DFT results

## Ca5Mg4N6 in C2/m, (401) surface
r²SCAN results
surface energy: 0.82 J/m2

## β-GaS in P63/mmc
rev-vdW-DF2 results
density: 3.85 g/cm³
energy above competing phases: -91 meV/atom
measured: density = 3.86 g/cm³ (298 K)

## aluminum antimonide in P63mc
HSE06 results
calculated band gap: 1.72 eV
measured: AlSb (sphalerite, F-43m): band gap = 1.6 eV (298 K)

## Ba2CuTa3O10 in P4/mmm
HSE06 results
calculated band gap: 1.47 eV

## SrCa(SO4)2 in Amm2
r²SCAN+rVV10 results
volume: 13.4 Å³/atom

## Bi3GeVMoO12 in P1
r²SCAN results
volume: 13.4 Å³/atom

## lithium perchlorate in Pnma
r²SCAN results
magnetic moment: 0.00 μB/atom

## Zr3Ga in Pm-3n
r²SCAN results
density: 6.85 g/cm³
energy above competing phases: 73 meV/atom
cohesive energy: 5.30 eV/atom
states at Fermi level: 0.99 per eV per atom

## L10 CoPt in P4/mmm
r²SCAN, from the Fermi surface results
mean plasma frequency: 6.98 eV

## BiNb2SbO8 in P21, (10-1) slab
r²SCAN results
surface energy: 0.64 J/m2

## Cs4Hf10Zr4C7O14 in R3
r²SCAN results
bulk modulus: 101 GPa

## Ba3Sc2O6 in R-3c
HSE06 results
calculated band gap: 4.80 eV